compound; symmetry; case; method; remark; E_surf [J m-2]
(201)-oriented Cs3 S3 Sb1 surface; P213; -; r²SCAN+rVV10; perhaps lowered by a distortion; 0.29
NaUO3; Pnma; (001) surface; r2SCAN meta-GGA; -; 1.09